Calculated properties

Formula  Space group  Theory  Resistivity times mean free path along worst axis [×10⁻¹⁶ Ω m²]
tetragonal CaNi$_{2}$Zn$_{9}$  I4$_{1}$/amd  DFT-r2SCAN  15.9
orthorhombic Sc$_{4}$As$_{3}$S  Cmmm  DFT-r2SCAN  23.1
LaRuIrP2  I-4m2  DFT-r2SCAN  20.6
tetragonal Ta$_{5}$Pd$_{2}$  I4/mmm  DFT-r2SCAN  27.8
Sc6ZnP2Se3  C2/m  DFT-r2SCAN  47.2
orthorhombic La$_{2}$Mg$_{3}$Sn$_{4}$  Cmce  DFT-r2SCAN  46.2
monoclinic ZrAgAu  P2$_{1}$/m  DFT-r2SCAN  103
orthorhombic La$_{2}$RhIrIn$_{4}$  Amm2  DFT-r2SCAN  22.8